Computed values

Within r²SCAN, Mn substituting for Ir at the Σ3 (112)[1-10] symmetric tilt grain boundary in CsCl-type IrAl (substituting on the most compressed Ir site, one solute atom per 0.88 nm²) (remark: not checked against measurements) is found to have a segregation energy from a substitutional site in bulk IrAl (negative if bound) of 0.34 eV.